Calculated properties

r²SCAN+U run on Cs33Ti9O34 (#146) finished: highest magnetic moment on any atom = 0.01 μ_B
r2SCAN run on MnFe6Ga6 (Immm) finished: highest magnetic moment on any atom = 3.86 μ_B, magnetic polarization J = 1.11 T, absolute value of the spin polarization at EF = 37 %, E(lowest non-FM order) − E(FM) = 53.9 meV per magnetic atom
r2SCAN run on TiMnFeAl (#216) finished: highest magnetic moment on any atom = 2.31 μ_B, magnetic polarization J = 0.46 T
r2SCAN run on Cs40Na10CrAg9Bi20 (#2) (remark: the magnetic order is undecided) finished: highest magnetic moment on any atom = 4.16 μ_B, magnetic polarization J = 0.02 T, E(lowest non-FM order) − E(FM) = 0.0 meV per magnetic atom
r²SCAN+rVV10 run on Cr3OsO6F2 (#3) finished: highest magnetic moment on any atom = 2.33 μ_B, magnetic polarization J = 0.58 T, E(lowest non-FM order) − E(FM) = -127 meV per magnetic atom
r2SCAN run on Eu3Dy2Si3 (#87) (remark: 4f moments left out) finished: highest magnetic moment on any atom = 6.90 μ_B, magnetic polarization J = 0.00 T, absolute value of the spin polarization at EF = 0.00 %, E(lowest non-FM order) − E(FM) = -5 meV per magnetic atom
r2SCAN run on CsTi2BiTe (I4mm) finished: highest magnetic moment on any atom = 1.51 μ_B, magnetic polarization J = 0.00 T, absolute value of the spin polarization at EF = 0.00 %, E(lowest non-FM order) − E(FM) = -9 meV per magnetic atom
r2SCAN run on Y2Fe3CoGe4 (P-4m2) finished: highest magnetic moment on any atom = 2.82 μ_B, magnetic polarization J = 0.68 T, absolute value of the spin polarization at EF = 14 %, E(lowest non-FM order) − E(FM) = 17 meV per magnetic atom